Calculated properties

According to DFT (PBE), a (0001)-oriented hexagonal Li₂AuP surface (space group P6₃/mmc) (slab thickness = 11.7 Å) has a workfunction of 1.86 eV.

According to r2SCAN meta-GGA, a neutral Hf vacancy (site 3 of 3) in HfZrN2 (space group Pm) (24-atom cell, from the pure elements) has an E_f of 2.23 eV.